Simulation summary

Formula	Space group	System	Method	Result
ordered Ga0.5Al0.5P	C2, #5	neutral aluminum vacancy (site 1 of 4), 32-atom supercell, elemental reference states	GGA-PBEsol	E_f 4.73 eV
In2AuPd8	C2/m, #12	-	HISS	DOS near E_F (about ±0.4 eV) 0.282 states/eV per atom